{"compound": "gaseous AuI", "system": "name: gold monoiodide", "method": "B2GP-PLYP-D3(BJ)//ωB97X-D3(BJ)", "remark": "not checked against measurements", "adiabatic electron affinity [eV]": 2.06}
{"compound": "amorphous oxide of In and Zn in the atomic ratio 1:3", "system": "In atom (neighbours O at 2.11, 2.14, 2.16, 2.17 and 2.30 Å; nearest metal Zn at 3.02 Å; 2.6 Å from the defect) at an O vacancy (charge +1; the missing O was bonded to 1 In and 3 Zn; nearest metals Zn at 1.9 Å, Zn at 2.0 Å, Zn at 2.4 Å, In at 2.6 Å and Zn at 3.1 Å)", "method": "LAK on r2SCAN geometries", "remark": "a learned potential made the glass; it may ionize in a larger cell; this form is never the stable one in HSE06", "net s spin on the atom (in its PAW sphere) [electrons]": 0.003, "net p spin on the atom (in its PAW sphere) [electrons]": 0.000, "net d spin on the atom (in its PAW sphere) [electrons]": 0.002}
{"compound": "gas-phase OH⁺ formation via e⁻ + SO(OH) → SO + OH⁺ + 2e⁻", "method": "r2SCAN-D4//ωB97X-D3(BJ)", "remark": "not checked against measurements", "thermochemical threshold energy at 0 K [eV]": 15.81}
{"compound": "TiN(100) surface without adsorbates", "system": "reaction SiMe3(NMe2) → SiMe3* + NMe2* (dissociative adsorption), 1.16 nm² cell", "method": "RPBE//r2SCAN+rVV10", "remark": "not checked against measurements; its electronic state is in doubt", "adsorption energy before reaction (negative if bound) [eV]": 0.68}
{"compound": "gas-phase oxidative addition Ir(C2H4)(acac) + H2 → IrH2(C2H4)(acac)", "system": "acac: acetylacetonate", "method": "PBE0-D3(BJ)//ωB97X-D3(BJ)", "remark": "the same calculation in ωB97M-V missed its lab check on transition metals' reaction enthalpies", "reaction enthalpy at 298 K [kJ/mol]": -180.2}
{"compound": "bare Mo(110)", "system": "surface Mo atom (bonded to 10 Mo, and to 2 O and Ru of the adsorbate; 0.2 Å above the adsorbate-free surface's top heavy atom) beside reacted RuO4 (split into ORu (on Mo) and 3 × O (on Mo)), coverage 0.89 per nm²", "method": "RPBE ΔSCF on r2SCAN+rVV10 geometries", "remark": "its lab check passed, but had no case like this; other products may be lower", "core-level Mo 3d5/2 binding energy (from the Fermi level, calibrated to one measured line) [eV]": 228.17, "core-level Mo 3d5/2 binding-energy shift (relative to the substrate's own line) [eV]": 0.27}
{"compound": "polar orthorhombic Hf0.5Zr0.5O2 with Ge substituting for 6.25% of the cations", "system": "(001) film at -2% biaxial strain, one quasi-random Hf15Zr15Ge2O64 cell, uniform polarization reversal through the tetragonal structure", "method": "LDA", "remark": "not checked against measurements", "switching barrier [meV per formula unit]": 38.7, "energy of the reversed state relative to the start, with the dopants left in place [meV per formula unit]": 9.5, "spontaneous polarization (half the charge switched along c) [μC/cm²]": 55.6}
{"compound": "Co1 Si2", "system": "close-packed B-type step (triangular microfacet) on the (111) surface, fluorite structure, unreconstructed, terrace ending in a whole Si-Co-Si layer, one layer high, from the vicinal (553) surface with terraces 14.1 Å wide, lowest-energy edge termination in PBEsol at midway chemical potentials, whose least coordinated atom is Co with 6 neighbours, stoichiometric", "method": "LDA on rescaled PBEsol geometries", "remark": "the same calculation in r2SCAN+rVV10 missed its lab check", "step formation energy per period [meV]": 688, "step formation energy per length [meV/Å]": 184.0}